DFT results

ωB97M-V//ωB97X-D3(BJ) predicts that the gas-phase dissociation CdMe⁺ → Cd⁺ + CH3 (remark: not checked against measurements) has an energy of dissociation at 0 K of 2.26 eV. ωB97M-V//r²SCAN+rVV10 predicts that the ligand transfer F* + SiCl2(CH3)2 → Cl* + SiFCl(CH3)2, which hands Cl to a top Si atom (originally bonded to 3 O and 1 F) on (101) surface of α-cristobalite SiO2 with 4.9 F/nm² (1.63 nm² surface cell) (remark: r2SCAN+rVV10 missed its lab check on barriers) has a ΔE‡ relative to the adsorbed state of 1.90 eV, an ETS relative to the separated reactants of 1.47 eV, a reverse activation barrier relative to the adsorbed products of 1.75 eV and an overall activation energy with desorption included, taken as the largest climb from any state to a later one of 1.90 eV. LDA on r²SCAN+rVV10 geometries predicts that an isolated AlN(0001) slab of 6 cation planes built from the P6_3mc wurtzite phase (clean surface) (remark: not checked against measurements; unsure, as the film's gap is nearly or fully closed in r2SCAN+rVV10; it may have no barrier to the lower form; only metastable) has a vacuum level of the positively polarized surface relative to the negatively polarized surface of -2.04 eV. r2SCAN gives N on O's site next to interstitial H in β-Ga2O3 [C2/m] (charge 0, at a 3-fold site of O, Cs symmetry, local vibrational mode: the highest of 3, mainly a stretch of N-H) a kinetic energy distribution (KED) fraction for the H atom in the defect of 0.94 and a kinetic energy distribution (KED) fraction for the N atom in the defect of 0.06. RPBE at r²SCAN's lattice predicts that the Al(Ga)–N(i) complex in hexagonal GaN (charge state -1, C1 symmetry) has a N–N bond length at the defect of 1.488 angstrom and an average distance between the defect Al atom and 4 neighboring N atoms of 1.902 angstrom. ωB97M-V//r²SCAN+rVV10 predicts that SiH(NMe2)3 adsorbed on fluorinated monoclinic HfO2(-111), with 18.3 F per nm² (not dissociated, surface concentration 0.76E14 cm-2) (remark: not checked against measurements; the surface is metastable, as it has a lower form; a bond of the surface opens) has an adsorption energy, defined as E(adsorbate/surface) − E(surface) − E(free adsorbate) of -1.69 eV. PBE0-D3(BJ)/SMD//B3LYP-D4 gives the aqueous cleavage of the Si-O bond of SiF3-OSiH3 (a cluster model of SiO2) by HF (3 further explicit waters, etchant at 1 mol/L, associative path) (remark: this method missed its lab check) a ΔG(separated reactants → TS4) at 25 °C (H transfer with Si–O bond breaking) of 31.3 kJ/mol and a ΔGPC relative to isolated reactants (T = 25 °C) of 6.9 kJ/mol. harmonic transition-state theory on rev-vdW-DF2 gives the reaction of Ti(N(CH3)2)2Cl2* with AlH(CH3)2* to give Ti(N(CH3)2)2Cl* and AlH(CH3)2Cl* on Al-terminated γ-TiAl(110) (remark: this method missed its lab check on barriers; the saddle is only one stage's, and another may be higher; DFT didn't follow the whole path) a log10 of the forward reaction rate per site in s⁻¹ at unit coverages and 200 °C of 4.4, a log10 of the forward reaction rate per site in s⁻¹ at unit coverages and 300 °C of 6.1 and a log10 of the forward reaction rate per site in s⁻¹ at unit coverages and 400 °C of 7.2.